{"compound": "InOCl on BiTeI", "method": "r2SCAN+rVV10", "binding energy [meV/Å²]": 8.61, "spacing [Å]": 3.50, "interface dipole [eV]": -0.00997}
{"compound": "film of cubic YZn(100) on tetragonal Ba4As2O(001)", "method": "r2SCAN+rVV10", "remark": "this method failed a lab check: work of separation", "work of separation [J/m²]": 1.12}
{"compound": "monolayer MoTe2 on Ti(10-11)", "method": "r2SCAN+rVV10", "unrelaxed work of separation [J/m²]": 1.79, "spacing [Å]": 2.37, "work function of the contact [eV]": 4.07, "change of vacuum level on adding the sheet [eV]": 0.237}
{"compound": "film of cubic HfO2(110) on cubic MgSe2(110)", "method": "r2SCAN+rVV10", "work of separation [J/m²]": 1.41, "shortest distance across [Å]": 1.87, "interface dipole [eV]": -1.71}
{"compound": "film of cubic BeSe(111)A on hexagonal Si3N4(0001)", "method": "r2SCAN+rVV10", "work of separation [J/m²]": 2.40, "shortest distance across [Å]": 1.61, "interface dipole [eV]": -1.22}
{"compound": "film of cubic YMg(110) on cubic ScPdSb(100), lattice match 3", "method": "r2SCAN+rVV10", "shortest distance across [Å]": 2.61, "interface dipole [eV]": -0.105}
{"compound": "Fm-3m Al(111) on P6222 NbGe2(0001)", "method": "r2SCAN+rVV10", "work of separation [J/m²]": 2.91, "shortest distance across [Å]": 2.72, "contact potential [eV]": -0.145}
{"compound": "film of B1 NdTe(100) on rhombohedral Bi2Te2Se(0001)", "method": "r2SCAN+rVV10", "remark": "this method failed a lab check: work of separation", "work of separation [J/m²]": 0.440}
{"compound": "film of tetragonal HfH2(101) on cubic Ar(110)", "method": "r2SCAN+rVV10", "remark": "this method failed a lab check: work of separation", "work of separation [J/m²]": 0.139}
{"compound": "Fm-3m Al(100) on P42/nmc HfO2(100), fit 4", "method": "r2SCAN+rVV10", "remark": "this method failed a lab check: work of separation", "work of separation [J/m²]": 1.13}
{"compound": "Fm-3m BaSe(100) on P-421m BaSe3(001)", "method": "r2SCAN+rVV10 with HSE06 band edges", "valence offset (film less substrate) [eV]": 0.723, "conduction offset (film less substrate) [eV]": 1.53}
{"compound": "P63/mmc Cr2AlC(0001) on P63mc CdS(11-20), fit 3", "method": "r2SCAN+rVV10", "remark": "this method failed a lab check: work of separation", "work of separation [J/m²]": 2.44}
{"compound": "film of tetragonal MoO2(100) on orthorhombic LiB3O5(100)", "method": "r2SCAN+rVV10", "shortest distance across [Å]": 1.48, "interface dipole [eV]": 2.27}
{"compound": "film of cubic GaSb(110) on SiC(110) (F-43m)", "method": "r2SCAN+rVV10", "work of separation [J/m²]": 1.50, "shortest distance across [Å]": 2.07, "interface dipole [eV]": -0.312}
{"compound": "film of cubic perovskite RbCaF3(100) on tetragonal MnO2(100)", "method": "r2SCAN+rVV10", "work of separation [J/m²]": 0.795, "shortest distance across [Å]": 1.92, "interface dipole [eV]": -1.68}
{"compound": "film of tetragonal WSi2(001) on tetragonal MoSi2(001)", "method": "r2SCAN+rVV10", "work of separation [J/m²]": 5.73, "shortest distance across [Å]": 2.61, "contact potential [eV]": 0.00734}
{"compound": "Cu2WS4 on HfNI", "method": "r2SCAN+rVV10", "binding energy [meV/Å²]": 13.3, "spacing [Å]": 3.51, "interface dipole [eV]": 0.0631}
{"compound": "ZnSeTe (Te content 93.75%)/Hg0.125Zn0.875Se0.1875Te0.8125 interface grown on ZnTe(001)", "method": "HSE06 + SOC", "electron barrier from the first layer into the second [eV]": -0.411, "hole barrier from the first layer into the second [eV]": 0.00504, "computed first layer's gap [eV]": 1.89, "computed second layer's gap [eV]": 1.49}
{"compound": "film of face-centered cubic Pb(110) on monoclinic As2Se3(010)", "method": "r2SCAN+rVV10", "shortest distance across [Å]": 3.13, "interface dipole [eV]": -0.556}
{"compound": "R3m MoS2(0001) on P63/mmc BN(0001)", "method": "r2SCAN+rVV10 with HSE06 band edges", "valence offset (film less substrate) [eV]": 0.887, "conduction offset (film less substrate) [eV]": -3.22}
{"compound": "P63/mmc Cd(0001) on Im-3m W(111)", "method": "r2SCAN+rVV10", "work of separation [J/m²]": 2.83, "shortest distance across [Å]": 2.79, "contact potential [eV]": -0.297}
{"compound": "hexagonal BN(0001)/rhombohedral YOF(0001) heterointerface", "method": "r2SCAN+rVV10 with HSE06 band edges", "valence offset (film less substrate) [eV]": 0.888, "conduction offset (film less substrate) [eV]": -0.254}
{"compound": "film of orthorhombic Pd2B(101) on high-temperature hexagonal BaAl2O4(10-10)", "method": "r2SCAN+rVV10", "remark": "this method failed a lab check: work of separation", "work of separation [J/m²]": 1.43}
{"compound": "rhombohedral SrGa2As2O7", "space_group": "#155", "system": "(0001) surface", "method": "DFT-r2SCAN", "ionization energy [eV]": 4.45}